Computed values

Ge2SnSiO8 (P1), 1 + 1 superlattice
functional: GGA-PBEsol
ΔE$_{f}$: -1.87 eV/atom

PtSe2, sheet
functional: GGA-PBE
remark: doubtful: it includes the strain energy of another functional's geometry
ΔE$_{f}$: -0.38 eV/atom